Calculations on Al replacing Mg (AlMg) in Ca4MgAu intermetallic (F-43m) (site fraction 1/4) with GAM yield a density of states within about 0.4 eV of the Fermi energy of 0.856 states/eV per atom.